{"compound": "Ba2FePbS6 (barium iron lead sulfide)", "space_group": "#123", "method": "PBEsol+DMFT", "largest lasting moment of a d shell in the paramagnet [μB]": 2.917, "largest instantaneous moment of a d shell [μB]": 3.105}
{"compound": "CdPb4S3Se2", "space_group": "I4/mmm", "method": "PBE0", "theoretical smallest direct gap [eV]": 1.771}
{"compound": "CaRhPdGe2 (calcium rhodium palladium germanide)", "space_group": "#119", "method": "DFT-r2SCAN", "density [g/cm³]": 7.213, "mean distance to the nearest neighbour [Å]": 2.623, "lattice constant a [Å]": 4.173, "lattice constant c [Å]": 10.44, "mean distance from the Rh site to its 4 nearest neighbours [Å]": 2.475}
{"compound": "Cu2HgSiSeTe3", "space_group": "#8", "system": "+3% biaxial strain in the (100) plane", "method": "HSE03", "theoretical smallest direct gap [eV]": 0.406}